DFT results

Crystal & System & Functional & Remark & Result \\
\hline
acetylacetone (enol) adsorbed on Si0.5Ge0.5(100), with OH on each dimer's Si and H on its Ge, on alternate sides of the row & non-dissociative adsorption, θ = 0.82 nm⁻² & r²SCAN+rVV10 & one random arrangement of the alloy; at best metastable, as a reacted form is lower in r2SCAN+rVV10 & substrate deformation energy E_def,sub 0.09 eV; adsorbate deformation energy 0.03 eV; E_int between the deformed adsorbate and surface -0.99 eV; adsorption energy contribution from nonlocal vdW correlation -0.30 eV \\
CH4-adsorbed slab of hydroxylated β-Ga2O3(010) with 5.8 terminal OH and 5.8 bridging OH per nm² & non-dissociative adsorption, θ = 0.73 nm⁻² & r²SCAN+rVV10 & - & substrate deformation energy E_def,sub 0.00 eV; adsorbate deformation energy 0.00 eV; E_int between the deformed adsorbate and surface -0.25 eV; adsorption energy contribution from nonlocal vdW correlation -0.13 eV; zero-point energy change upon adsorption (ΔZPE) 0.04 eV; maximum adsorbate vibrational wavenumber (harmonic approximation) 3137 1/cm \\